[WC] TiHf2SiO8 (space group I-4m2, no. 119), under 6 GPa: computed VBM–CBM gap = 3.80 eV
[PBEsol] ScSr2SbO6 (space group Fm-3m, no. 225): computed VBM–CBM gap = 3.94 eV
[LAK] Sc2InN3 (space group Pmmm): computed VBM–CBM gap = 1.32 eV
[HSEsol+SOC] Sc3ZrSb2 (space group P-4m2): computed VBM–CBM gap = 0.00 eV
[PBEsol] intermetallic MgTiZn (space group P4/nmm, no. 129), lattice parameters set to MgHfZn values: computed VBM–CBM gap = 0.00 eV
[HSE06] VS2 (space group P63mc) (remark: not the ground state; doubtful): computed VBM–CBM gap = 0.00 eV
[HSE12s] gadolinium gallium oxide Gd3GaO (space group Pm-3m, no. 221), [001] axis strained uniaxially by -1.2% (remark: not the ground state): computed VBM–CBM gap = 0.00 eV
[WC] TiZr2 (space group I4/mmm), on the lattice of HfZr2: computed VBM–CBM gap = 0.00 eV
[HSE03] rhombohedral barium bismuthate, +2.25% biaxial strain in (11-20), no Poisson relaxation (remark: doubtful: the cells may differ in a second way, such as a distortion that only some of them made, so their differences needn't come from the stated change): computed VBM–CBM gap = 0.52 eV
[HSE12] intermetallic TaNb2V2 (space group Cmcm, no. 63) (remark: doubtful: it relaxed to a cell whose proportions differ from the given one's by over 8%): computed VBM–CBM gap = 0.00 eV
[HSE06] Ru2BaBP (space group I4mm, no. 107): computed VBM–CBM gap = 0.00 eV
[LDA] Ti2V3Pd (space group R-3m): computed VBM–CBM gap = 0.00 eV
[HSE06] Bi2O2Se (bismuth oxyselenide) (space group I4/mmm, no. 139): computed VBM–CBM gap = 1.13 eV
[vdW-DF3-opt1] yttrium scandium aluminum nitride YScAl2N4 (space group P4/mmm, no. 123): computed VBM–CBM gap = 0.63 eV
[B3LYP] PbCs2Cl2At2 (space group I4/mmm, no. 139), [110] axis strained uniaxially by +2%: computed VBM–CBM gap = 3.43 eV
[HSE06] Mg2GeO4 (magnesium orthogermanate) (space group Imma, no. 74): computed VBM–CBM gap = 4.88 eV [measured: Mg2GeO4 (spinel, Fd-3m): optical gap = 5.1 eV (film, spectroscopic ellipsometry)]
[r2SCAN] Al4Ga2N3As3 (space group Cm, no. 8), +1.6% uniaxial deformation along [100], cell otherwise fixed: computed VBM–CBM gap = 0.00 eV
[DD-r2SCANH] Sn2TeSe4S2 (space group C2, no. 5): computed VBM–CBM gap = 0.96 eV
[PBEsol] Au3TlTiS4 (space group P-43m): computed VBM–CBM gap = 0.94 eV
[QSGW] BaAsO3 (space group Fm-3m, no. 225): computed VBM–CBM gap = 2.02 eV
[rev-vdW-DF2] silver gallium germanide AgGaGe5 (space group P4/mmm, no. 123): computed VBM–CBM gap = 0.00 eV
[HSE06] nickel aluminum germanide Ni4AlGe3 (space group Im-3m, no. 229): computed VBM–CBM gap = 0.00 eV
[SCAN] intermetallic Li3Tl (space group Fm-3m, no. 225), (111) in-plane biaxial strain of -0.5%: computed VBM–CBM gap = 0.00 eV
[vdW-DF2] B20 CoSi (space group P213), +3% uniaxial strain along [111]: computed VBM–CBM gap = 0.00 eV
[HSEsol] ZrNiCuAl (space group P-3m1): computed VBM–CBM gap = 0.00 eV
[HSE06] AlCu2BSe4 (space group I-4, no. 82): computed VBM–CBM gap = 2.65 eV
[vdW-DF3-opt2] MgV2O6 (magnesium metavanadate) (space group C2/m, no. 12) (remark: doubtful: the cells may differ in a second way, such as a distortion that only some of them made, so their differences needn't come from the stated change): computed VBM–CBM gap = 2.57 eV
[rVV10] TlWOBr4 (space group C2/m, no. 12), +1.6% biaxial strain in (100), no Poisson relaxation: computed VBM–CBM gap = 0.00 eV
[HSE06] YVO4 (space group I41/amd), -3% biaxial strain in the (001) plane: computed VBM–CBM gap = 4.47 eV [measured: unstrained YVO4 (I41/amd): band gap = 3.8 eV]
[HSE06] zirconium selenide Zr2Se (space group P6_3/mmc, no. 194): computed VBM–CBM gap = 0.00 eV
[HSEsol] intermetallic Li3Ga (space group Fm-3m, no. 225), under 3 GPa: computed VBM–CBM gap = 0.00 eV
[r2SCAN] Nb3AsP2 (space group Fdd2, no. 43): computed VBM–CBM gap = 0.00 eV